Calculated properties

Compound  Symmetry  System  Method  Remark  Result
Pd<sub>3</sub>Mg<sub>2</sub>Sb(11-20) slab  P-3m1  film thickness 6.8 Å  r2SCAN  -  density of states within about 0.2 eV of the Fermi level 0.503 states/eV per atom
PtAs(10-10) slab  P6<sub>3</sub>/mmc  film thickness 13.4 Å  PBEsol  -  density of states within about 0.2 eV of the Fermi level 0.479 states/eV per atom
Ru<sub>2</sub>La<sub>2</sub>CGe<sub>2</sub>  C2/m  substitutional Y impurity at the La site (Y<sub>La</sub>), 1 in every 8 substituted  HSEsol  -  density of states within about 0.4 eV of the Fermi level 0.337 states/eV per atom
Cu<sub>2</sub>NiPd(10-10) slab  R-3m  film thickness 4.5 Å  HSE06  -  net magnetic moment 0.26 μB per atom
Mn3Al10  P63/mmc  -  rVV10  doubtful: it includes the strain energy of another functional's geometry  formation energy -0.24 eV per atom
Ni<sub>3</sub>PtCo  R3m  -  PBEsol+DMFT  -  theoretical band gap 0.00 eV
CoLa<sub>2</sub>Ba(11-20) slab  R-3m  film thickness 4.0 Å  vdW-DF2  doubtful: it includes the strain energy of another functional's geometry  surface energy 0.60 J/m²
InIr  C2/m  -  PBEsol  -  lattice constant a 13.05 Å; lattice constant b 4.441 Å; lattice constant c 7.414 Å; density 14.20 g/cm³; mean distance to the nearest neighbour 2.699 Å; β of the conventional cell 123.3 °
Bi<sub>2</sub>PdY<sub>6</sub>  P-62m  -  r2SCAN  -  formation energy -0.72 eV per atom
SnAg<sub>2</sub>Mg  P4/mmm  substitutional Pb impurity at the Sn site (Pb<sub>Sn</sub>), 1 in every 8 substituted  rVV10  -  density of states within about 0.4 eV of the Fermi level 0.308 states/eV per atom
Ti2MoGe6  C222  -  r2SCAN  -  volume 15.5 Å³ per atom
Ni<sub>6</sub>ZrHf<sub>3</sub>  Cm  -  PBEsol  -  density of states within about 0.4 eV of the Fermi level 0.935 states/eV per atom; energy of mixing from Zr2Ni3 and Hf2Ni3 in the Cmce structure 0.152 meV/atom